DFT results

At the r2SCAN+rVV10 shifted to the HSE06 gap level, Ba2GeSb4S10 (space group P42/mbc) shows a computed optical absorption onset relative to E_g of 0.58 eV, an optical absorption edge at 10 μm⁻¹ (direct transitions only) of 3.16 eV, an optical absorption coefficient for vertical transitions at a wavelength of 589 nm of 0.00 per μm and an ideal solar cell efficiency for a 0.5 μm thick absorber with direct absorption only of 10.4 %.
According to r2SCAN shifted to the HSE06 gap + spin-orbit coupling, tetragonal CaLa2ThN4 (space group #139) has a computed optical absorption onset relative to E_g of 0.78 eV, an optical absorption edge at 10 μm⁻¹ (direct transitions only) of 2.29 eV, an optical absorption coefficient for vertical transitions at a wavelength of 589 nm of 7.9 per μm and an ideal solar cell efficiency for a 0.5 μm thick absorber with direct absorption only of 17.1 %.
According to r2SCAN shifted to the HSE06 gap, NbVRu2Sb2 (space group Pm) has a computed optical absorption onset relative to E_g of 0.73 eV, an optical absorption edge at 10 μm⁻¹ (direct transitions only) of 2.00 eV, an optical absorption coefficient for vertical transitions at a wavelength of 589 nm of 37 per μm and an ideal solar cell efficiency for a 0.5 μm thick absorber with direct absorption only of 15.5 %.
At the r2SCAN shifted to the HSE06 gap level, trigonal AcMnIO6 (space group #149) shows a computed optical absorption onset relative to E_g of 0.69 eV, an optical absorption edge at 10 μm⁻¹ (direct transitions only) of 4.76 eV, an optical absorption coefficient for vertical transitions at a wavelength of 589 nm of 0.00 per μm and an ideal solar cell efficiency for a 0.5 μm thick absorber with direct absorption only of 4.2 %.